Computed values

Compound; Case; Functional; Remark; log₁₀ of the reaction probability per gas-surface collision at 300 °C, without blocking by the layer
HCOOH* → HCO* + OH* on iridium(111) with a preadsorbed acac layer of 3.1 acac per nm²; 1.61 nm² cell, acac: acetylacetonate; harmonic transition-state theory on r2SCAN+rVV10//rev-vdW-DF2; "the same calculation in rev-vdW-DF2 missed its lab check on clean surfaces' barriers; the layer has a lower arrangement that the search missed; counts from the reactant's rearranged layer; the top may be too high, as its layer is in a higher form than the reactant's; the search may have missed a lower arrangement of the layer; any barrier to entering the layer is left out"; -3.7